[LDA on r2SCAN+rVV10 geometries] vacuum-separated ZrO₂ (010) slab containing 6 cation planes and constructed from the nonpolar orthorhombic structure (space group Pbcn), orientation given in the axes of a 5.0 × 5.6 × 5.2 Å cell, both faces clean (remark: not checked against measurements; the Pbcn crystal isn't quite a minimum; the film left that phase as it relaxed, and what it became depends on the search): excess energy per surface area (mean of both faces, relative to the crystal) = 1.220 J/m², energy relative to the bulk monoclinic (P21/c) phase = 529.0 meV per cation, magnitude of the difference between its faces' vacuum levels = 0.00 eV
[transition-state theory on r2SCAN+rVV10] hydrogen-free a-SiOC containing 9 at.% carbon (Si₄₂C₁₀O₆₄ cell), reaction Si-C + H2O → Si-OH + H-C of one molecule with one Si-C bond, single typical site, bond length 1.89 Å, target Si coordination: 2 O and 2 C, leaving C coordination: 4 Si, angles to the bond at C: 84°, 103°, 112° (remark: not checked against measurements; the glass is a bond-switching model; no tunnelling or back reaction): log10 of the prefactor in s⁻¹ (including the zero-point term, 900 °C) = 12.6
[optB88-vdW//rev-vdW-DF2] splitting of surface-bound Zn(C₂H₅) into one zinc adatom and adsorbed C₂H₅ on the (110) face of tungsten (remark: the same calculation in rev-vdW-DF2 missed its lab check): activation barrier from the adsorbed reactant = 0.28 eV
[LC-ωPBE-D3(BJ)/SMD//B3LYP-D4] breaking in water of the silicon–oxygen bond of Si(OSiH₃)F₂-OSiH₃, a cluster mimicking SiO₂, by NH₂OH binding through its own oxygen, extra explicit waters: 3, etchant: 1 M, mechanism: associative (remark: this method missed its lab check): Gibbs energy barrier at 25 °C (largest rise from the reactants or any minimum reached first, even off the path) = 46.5 kJ/mol, log10 of the Eyring rate per bond in s⁻¹ (25 °C, 1 mol/L of etchant) = 4.7
[PBE0-D3(BJ)] the gas-phase reaction Zr(iBu)(NMe2)3 → ZrH(NMe2)3 + Me2C=CH2: magnitude of the transition state's imaginary frequency = 331 cm-1, C-H distance in the transition state (breaking bond) = 1.809 Å, Zr-C distance in the transition state (breaking bond) = 2.548 Å, Zr-H distance in the transition state (forming bond) = 1.909 Å
[transition-state theory on HSE06-D3(BJ) on r2SCAN+rVV10 geometries] complex of one CO molecule with a free-standing hexagonal BN monolayer whose pore (one missing six-atom ring) is lined by 6 H atoms, one per rim atom (remark: not checked against measurements; rough, by a factor of ten or more; no tunnelling): log10 of the rate of crossing the barrier through the sheet in s⁻¹ (per opening, from the gas at 1 bar, 25 °C) = -20.3, log10 of the rate of crossing the barrier through the sheet in s⁻¹ (per opening, from the gas at 1 bar, 400 °C) = -6.1
[r2SCAN+rVV10] Cu (111), bare, reaction HfI4 → HfI3* + I* at a full inhibitor layer of pyridine (bound by pyridine → C5H4N* + ½ H2; 4.7 per nm²), lateral cell area: 1.48 nm² (remark: the inhibitors move aside, over an unknown barrier): reacting Hf-I distance at the transition state = 3.63 Å, reacting I-Cu distance at the transition state = 3.04 Å
[RPBE on rescaled PBEsol geometries] cubic Rh [Fm-3m, no. 225], non-close-packed step running along [11-2] on the (111) surface, one atomic layer in height, derived from (243) without reconstruction, steps separated by terraces of width 8.0 Å (remark: the same calculation in r2SCAN+rVV10 missed its lab check): step formation energy per period = 846 meV, step formation energy per length = 179.5 meV/Å
[optB86b-vdW on r2SCAN geometries] TaSi2 [P6222], Na migration by the vacancy mechanism, on Si's site, paired with a vacancy of Si (remark: not checked against measurements; activation energies built on it missed their lab check): migration barrier (along [001]) = 1.29 eV, upper bound on the migration barrier (in all three dimensions) = 1.54 eV, top of the highest hop in which the guest moves (above the lowest guest-vacancy pair) = 0.09 eV
[B2GP-PLYP-D3(BJ)//ωB97X-D3(BJ)] the gas-phase dissociative ionization e⁻ + Mo(EtCp)2H2 → Mo(EtCp)H2 + EtCp⁺ + 2 e⁻ (remark: not checked against measurements; a ground state's spin is unsure): thermochemical threshold energy at 0 K = 13.31 eV
[scalar-relativistic r2SCAN] Br + Re system (two neutral atoms in free space), different orbitals for different spins, lowest state found: net number of unpaired spins (0.35 Å apart) = 2, net number of unpaired spins (0.4 Å apart) = 2, net number of unpaired spins (0.45 Å apart) = 2, net number of unpaired spins (0.5 Å apart) = 2, net number of unpaired spins (0.6 Å apart) = 2, net number of unpaired spins (0.7 Å apart) = 2
[r2SCAN] monoclinic Ga₂O₃ [C2/m, no. 12], monoclinic β-gallia structure, b < c < a, β = 104°, isotropic in-plane tensile strain in (001), stress-free along the normal (remark: past the first instability in r2SCAN): strain energy (at 6% biaxial strain) = 80.2 meV/atom, strain energy (at 8% biaxial strain) = 139.4 meV/atom, strain energy (at 10% biaxial strain) = 211.2 meV/atom, strain energy (at 11% biaxial strain) = 249.8 meV/atom, strain energy (at 12% biaxial strain) = 286.7 meV/atom
[B2GP-PLYP-D3(BJ)//ωB97X-D3(BJ)] gas-phase DEA channel Rh(CO)(NO) + e⁻ → Rh(NO)⁻ + CO (remark: not checked against measurements; spin-contaminated): thermochemical threshold energy at 0 K = 1.42 eV
[rev-vdW-DF2//r2SCAN+rVV10] amorphous AlOF, reaction Al* + 3 F* + 2 Al(CH3)3(g) → Al vacancy + 3 AlF(CH3)2(g) at a top Al atom (originally bonded to 4 F and 2 O), in a rebuilt form of the surface, 1.39 nm² cell (remark: r2SCAN+rVV10 missed its lab check on which materials etch; one site of one small amorphous model): overall reaction energy per atom removed = 4.09 eV
[optB88-vdW//rev-vdW-DF2] the reaction Ti(NH2)I3* → TiI3* + NH2* on N/Ti-terminated TiN(100) (remark: the same calculation in rev-vdW-DF2 missed its lab check): activation barrier from the adsorbed reactant = 1.63 eV
[r2SCAN+rVV10] H/Si(100)-(2×1) at one H per dimer atom, reaction Si-H* + Si3H8 → Si-SiH3* + SiH3(SiH3), lateral cell area: 1.18 nm²: Si-Si distance at the transition state (a bond that the reaction forms) = 2.46 Å, Si-H distance at the transition state (a bond that the reaction forms) = 1.84 Å, Si-H distance at the transition state (a bond that the reaction breaks) = 1.87 Å, Si-Si distance at the transition state (a bond that the reaction breaks) = 2.47 Å, lower bound on the transition state's imaginary frequency = 674 cm-1, zero-point correction to the transition-state energy (relative to the separated reactants) = -0.03 eV
[ωB97M-V//r2SCAN+rVV10] non-crystalline Al₂O₃ with 7.2 surface OH groups per square nanometer, reaction O-H* + Hf(NMe2)4 → O-Hf(NMe2)3* + HNMe2 (Hf(NMe2)4 = tetrakis(dimethylamido)hafnium) at a full inhibitor layer of bis(dimethylamino)dimethylsilane (bound by SiMe2(NMe2)2 + H* → SiC4H12N* + C2H7N; 1.8 per nm²), less one molecule per cell,, lateral cell area: 1.11 nm² (remark: not checked against measurements; one patch of a glass that a learned potential made; the slab has a lower form): transition-state energy (relative to the separated reactants) = -1.58 eV
[BEEF-vdW on rescaled rev-vdW-DF2 geometries] W_Rh in RhAl(110) (Al/Rh-terminated, site depth 4.3 Å) (remark: the same calculation in rev-vdW-DF2 missed its lab check on pure metals): substitution energy (W taken from solid W, Rh returned to solid Rh) = 3.38 eV
[r2SCAN] NiSi [Pnma], Ni on Si's site paired with one Si vacancy (remark: not checked against measurements; its lowest form is Ni vacancy plus 2 × Ni on Si's site; a lower path may exist; uses lower magnetic states in which it wasn't relaxed): migration volume (along a) = 9.0 Å³, Vineyard attempt frequency (along a) = 0.30 THz, magnitude of the saddle's imaginary frequency (along a) = 1.9 THz
[r2SCAN] zinc-blende GaP [F-43m], B on P's site: distance from the B atom to its nearest neighbour, Ga (charge -1) = 2.07 Å, displacement of the B atom from the lattice site (charge -1) = 0.01 Å, distance from the B atom to its nearest neighbour, Ga (charge -2) = 2.07 Å, displacement of the B atom from the lattice site (charge -2) = 0.03 Å
[optB86b-vdW] 5-layer WS₂ with AbA BcB AbA BcB AbA stacking, atomic planes listed from the bottom, A/B/C for anions and a/b/c for cations (remark: not checked against measurements): valence band maximum relative to the vacuum above = -5.294 eV, conduction band minimum relative to the vacuum above = -4.179 eV
[LAK ΔSCF on r2SCAN geometries] amorphous InGaZnO4, Ga atom (neighbours O at 1.84, 1.86, 1.88 and 1.88 Å; nearest metal In at 2.93 Å; 2.84 Å from the defect) at interstitial H (charge +1; as a hydroxyl; nearest metals Ga at 2.5 Å, Zn at 2.5 Å, Zn at 2.7 Å, Ga at 2.7 Å and Ga at 2.8 Å) (remark: not checked against measurements; a learned potential made the glass; includes a lasting rearrangement of the glass; without the cell's charged background, about 0.2 eV higher per unit of positive charge): core-level Ga 2p binding-energy shift (relative to its element's mean in the defect-free film) = 0.60 eV
[r2SCAN-D4//ωB97X-D3(BJ)] gas-phase dissociative electron attachment e⁻ + TiCpCl → TiCp + Cl⁻ (remark: not checked against measurements; a ground state's spin is unsure): thermochemical threshold energy at 0 K = 1.95 eV
[PBEsol on rescaled r2SCAN geometries] cubic Ir [Fm-3m, no. 225], Cl at a vacancy trap site (remark: not checked against measurements; the small cell strains the interstitial, raising its energy): log10 of the vacancies per host atom needed to trap half of the Cl (100 °C) = -82.4, log10 of the vacancies per host atom needed to trap half of the Cl (400 °C) = -46.4, log10 of the vacancies per host atom needed to trap half of the Cl (800 °C) = -29.8
[HSE06-D3(BJ)//r2SCAN+rVV10] bare bixbyite In2O3(111), reaction In* + B(CH3)3(g) → [1 B in In's place]* + In(CH3)3(g) at a top In atom (originally bonded to 5 O), 1.78 nm² cell (remark: not checked against measurements): reaction energy of the conversion = 1.74 eV
[LC-ωPBE-D3(BJ)/SMD//B3LYP-D4] H₃PO₄-mediated aqueous-phase hydrolysis of the Si–N linkage in SiH-NH at one vertex of a cage-like silicon nitride cluster, Si₄(NH)₆, carrying H at its other vertices, extra explicit waters: 3, etchant: 1 M, mechanism: associative (remark: this method missed its lab check; no saddle was found, so a constrained structure stands in for it): Gibbs energy of the first transition state relative to the separated reactants (Si-O forms, 25 °C) = -1.5 kJ/mol
[scalar-relativistic CCSD(T)] S + Y system (two neutral atoms in free space), lowest electronic state found, relative to the separated-atom limit (remark: not checked against measurements; less sure, as one determinant describes the pair poorly): interaction energy (1.2 Å apart) = 51.79 eV
[r2SCAN on HSE06 geometries] tetragonal rutile SnO₂, nitrogen-hydrogen pair (N(O)–Hᵢ), charge +1, spin 1/2, about Cs symmetry, nucleus: O with 1 H at 0.98 Å and 3 Sn at 2.16 to 2.24 Å, 2.72 Å from the atom with the most spin (remark: a lower, rearranged state exists): quadrupole coupling eQVzz/h of ¹⁷O = -4.87 MHz, net spin on the atom (in its Voronoi cell) = -0.004 electrons
[optB88-vdW on rev-vdW-DF2 geometries] bare Mo(110), ordered monolayer of the phosphonic acid C12H27O3P (R-PO(OH)2 → RPO3* + H2, R = dodecyl), 3.58 molecules per nm², 1 per cell (remark: not checked against measurements; noisy by about 0.05 eV): work function of the uncoated surface = 4.85 eV
[r2SCAN+rVV10] monoclinic (P21/c) HfO2 with Al on 3.12% of the cation sites and F on 1.56% of the anion sites, stress-free, one quasi-random Hf31AlO63F cell: monoclinic angle = 99.2 degrees, volume per cation site = 34.19 Å³
[r2SCAN] amorphous 2:1:2 indium-gallium-zinc oxide, In atom (bonded to 6 O at 2.14 to 2.37 Å), non-defective cell, melt-quench realization 4 (remark: such values missed their lab check, which had only other elements; a learned potential made the glass): quadrupole coupling C_Q of ¹¹⁵In = 155 MHz, field-gradient asymmetry η = 0.57
[r2SCAN-D4//ωB97X-D3(BJ)] electron-impact fragmentation of NiClBr gas into the cation NiBr⁺ and the atomic anion Cl⁻ (remark: not checked against measurements; a ground state's spin is unsure): thermochemical threshold energy at 0 K = 9.21 eV